Computed values

LDA predicts that Ge2SSe in P21/m (-0.75% uniaxial strain along [010]) has an electron effective mass of 0.18 m₀.
GGA-PBEsol predicts that Sr2OBr2 in Cmmm has an electron effective mass of 0.41 m₀.